Within r²SCAN+rVV10, Ga3P4 (space group P-1) is found to have a density of 4.00 g/cm³, an energy above competing phases of 47 meV/atom, a cohesive energy of 3.72 eV/atom and a states at Fermi level of 0.07 per eV per atom. Within r²SCAN, hexagonal intermetallic Ti2Fe3Ga (space group P6_3/mmc, hexagonal) is found to have a bulk modulus of 143 GPa. orthorhombic manganese iron ruthenium oxide MnFeRuO6 (space group Pmn2_1, orthorhombic) was studied in r²SCAN+U, where its net moment equals 0.00 μB per atom. rhombohedral tin phosphide Sn3P2 (space group R-3m, rhombohedral) was studied in rev-vdW-DF2, where its net moment equals 0.00 μB per atom. orthorhombic ruthenium oxide RuO3 (space group Ama2, orthorhombic) was studied in r²SCAN, where its density equals 4.14 g/cm³ and its cohesive energy equals 4.33 eV/atom. hexagonal ordered Zr0.5Ti0.5Mn2 (space group P6_3mc, hexagonal) was studied in PBEsol (remark: the magnetic order is undecided), where its largest atomic moment equals 0.40 μB, its magnetisation equals 0.00 T, its size of the spin polarisation at Fermi level equals 0.00 % and its lead of parallel spins over the best other order equals -1 meV per magnetic atom. tetragonal beryllium iron nitride BeFeN2 (space group I-42d, tetragonal) was studied in HSE06, where its calculated band gap equals 0.00 eV. tetragonal scandium ruthenium nitride ScRuN (space group P4_2/mmc, tetragonal) was studied in r²SCAN, where its net moment equals 0.00 μB per atom.